Crystal & System & Theory & Remark & Minimum interatomic distance between Hf of the adsorbed molecule and H of the inhibitor layer [Å] & Hf height of the precursor above the pristine layer's top heavy atom [Å] & sum of the Bader net atomic charges over the adsorbed molecule [e] \\
\hline
clean (110) surface of tungsten & HfCl4 adsorbed on a full inhibitor layer of 2,2,6,6-tetramethyl-3,5-heptanedione (enol) (bound by Hthd → C11H19O2* + ½ H2; 1.3 per nm²), 1.48 nm² supercell & r2SCAN+rVV10 & it binds more strongly between the inhibitors & 3.25 & 1.5 & -0.03 \\